First-principles data

Compound; System; Method; Remark; Result
interstitial F in a stack of amorphous HfO2 and amorphous SiO2 between TiN(001) electrodes with 1.7 more O per nm²; 2.0 Å from the electrode's outer plane at interface 2 (with the amorphous SiO2), 8.6×10¹³ per cm²; HSE06; one site in one model; "number of electrons donated to the metal gate by the defect, Bader partitioning -0.56; Bader charge of the F atom -0.68 e"
C on O's site in a stack of amorphous ZrO2 between TiN(001) electrodes with 5.2 more O per nm²; 1.0 Å from the electrode's outer plane at interface 1, at a site bonded to 1 Ti + 2 Zr, 8.6×10¹³ per cm²; r²SCAN; "one site in one model; the defect moves or rebonds away from this site; includes another atom's leaving its site"; "number of electrons donated to the metal gate by the defect, Bader partitioning 0.21; shortest bond distance from the C atom, to a neighboring N 1.360 Å; Bader charge of the C atom -0.56 e"